Task: estimate the hybrid DFT (HSE06) result for Y3Sc2Al3O12 in Ia-3d.
Answer: theoretical electronic band gap 6.13 eV
Experimentally, it has a band gap of 6.0 eV (garnet, 298 K).

Task: estimate the DFT-PBEsol result for tetragonal spinel trimanganese tetraoxide.
Answer: aggregate shear modulus 41.3 GPa, polycrystalline Young's modulus E 112 GPa, polycrystalline Poisson's ratio ν 0.360, C11 242 GPa, C12 101 GPa and C13 101 GPa